1. 4H-SiC, substitutional Ni impurity at the Si site (Ni_{Si}), 4H polytype, charge -1, spin 3/2, on the hexagonal site of Si, about C3v symmetry, nucleus: C with 3 Si at 1.85 Å and 1 Ni at 1.98 Å, 1.98 Å from the atom with the most spin, mean of 3 alike: r²SCAN on HSE06 geometries (remark: in a test radical the isotropic part was over 25% off the all-electron value) isotropic ¹³C hyperfine coupling a 18.4 MHz, axial ¹³C hyperfine coupling b (A∥ = a + 2b) 6.41 MHz
2. C (No. 227), substitutional Cu dopant (Cu_{C}), charge -2, spin 1/2, about Cs symmetry, nucleus: C with 4 C at 1.52 to 1.55 Å, 3.88 Å from the atom with the most spin: PBEsol on HSE06 geometries isotropic ¹³C hyperfine coupling a 7.25 MHz, axial ¹³C hyperfine coupling b (A∥ = a + 2b) 0.81 MHz, net spin on the atom (in its Voronoi cell) 0.006 electrons